Simulation summary

With PBEsol, we obtain for Rh3PdPt2O6 [C2/m, No. 12] a ΔH_f of -0.6 eV/atom.
Calculations on ScPd2Zn3 [P6/mmm, No. 191] with PET-MAD-S 1.6 (machine-learned potential) yield a ΔH_f of -0.6 eV/atom.
With HSE06, we obtain for Mo6RuCo [Pm-3, No. 200] (remark: doubtful) a ΔH_f of 0.1 eV/atom.
With r2SCAN, we obtain for TiPdPtGa [F-43m, No. 216] a ΔH_f of -0.8 eV/atom.
Calculations on K2PbSnBi2 [P3m1, No. 156] with PBEsol yield a ΔH_f of -0.2 eV/atom.
Calculations on InGaPAs [P222_1, No. 17] with PET-OMAD-S (machine-learned potential) yield a ΔH_f of -0.3 eV/atom.
With RPA@r2SCAN, we obtain for HfNH [F-43m, No. 216] a ΔH_f of -1.2 eV/atom.
With r2SCAN, we obtain for V5Cr3 [R32, No. 155] a ΔH_f of 0.2 eV/atom.
Calculations on Ca2AuPd [Fm-3m] with TPSS yield a ΔH_f of -0.7 eV/atom.
With MACE-MPA-0 (machine-learned potential), we obtain for ScZn2SbSO5 [P1] a ΔH_f of -1.8 eV/atom.
With PBEsol, we obtain for Sn2GeSi2 [R-3m, No. 166] a ΔH_f of 0.1 eV/atom.
With optB88-vdW, we obtain for Pt3Se4S2 [C2/m, No. 12] a ΔH_f of -0.4 eV/atom.